1. A15 PtCr3: AM05 average DOS within approximately ±0.4 eV of the Fermi level 1.333 states/eV per atom
2. SnSi5C6 [R3], Bi_Sn, 1 of 4 replaced: revPBE (remark: doubtful: it includes the strain energy of another functional's geometry) substitutional energy 3.26 eV
3. Al4Ni2CoPt [P4mm]: revPBE (remark: doubtful: it includes the strain energy of another functional's geometry) energy relative to the composition-weighted average of PtNi3Al4 and PtCo3Al4 in their P4/mmm forms -0.159 meV/atom
4. NbTiSi4 (010) [P21/m], 5.4 Å thick film: SevenNet-0 (machine-learned potential) E_surf 1.54 J/m^2